Computed values

## L12 TiIr3 (Pm-3m)
DFT-LDA results
average DOS within approximately ±0.2 eV of the Fermi level: 0.687 states/eV per atom
mean carrier speed at the Fermi energy: 4.848 10⁵ m/s

## NbMoN (P3m1), Pb substituting for Nb, 1 in 9
SevenNet-l3i5 (machine-learned potential) results
ΔE_sub: 1.94 eV

## PtAg3 (R-3m), (11-20) facet, 7.0 Å thick film
hybrid DFT (HSE06) results
electron work function: 4.28 eV

## Hf2Ti2VSe10 (C2/m), sheet, 1 layer
r²SCAN+D3(BJ) results
electron work function: 5.80 eV

## Co3AsO8 (R-3m)
hybrid DFT (HSE06) results
largest atomic spin magnetic moment: 0.432 Bohr magnetons

## KLuO2 (P6_3/mmc), (11-20) facet, 6.7 Å thick film
optPBE-vdW results
ionization potential: 3.34 eV

## Fe2AgAl3 (P4/mmm)
MACE-MPA-0 (machine-learned potential) results
elastic stiffness constant C44: 79.27 GPa
Voigt-Reuss-Hill Poisson ratio ν_VRH: 0.297
polycrystalline longitudinal sound velocity: 5.839 km/s
polycrystalline transverse sound velocity: 3.135 km/s
Debye temperature from elastic constants: 442.4 K

## LaNi4Cu (P-6m2), neutral native lanthanum interstitial (La_i), 36-atom supercell, referenced to the pure elements
r²SCAN+rVV10 results
remark: doubtful: it includes the strain energy of another functional's geometry
defect formation enthalpy ΔHf: 3.41 eV

## LaCoBN (P4/nmm), boron-site aluminum (AlB), 1 of 8 replaced
hybrid DFT (HSE06) results
ΔE_sub: 1.26 eV

## RuPt (R-3m), (11-20) facet, 6.8 Å thick film
DFT (r2SCAN) results
surface energy σ: 2.49 J/m2

## Sc2Ni12P7 (P-6), neutral vacancy on the scandium sublattice (VSc) (18-fold site), 42-atom supercell, referenced to the pure elements
hybrid DFT (HSE06) results
remark: doubtful: it includes the strain energy of another functional's geometry
defect formation enthalpy ΔHf: 4.31 eV

## VW2Cr3 (P4/mmm)
HISS results
calculated energy gap: 0.00 eV